First-principles data

formula	space group	method	resistivity times mean free path along worst axis [×10⁻¹⁶ Ω m²]
Zr3Zn3Al2	Cmcm	r2SCAN	33.4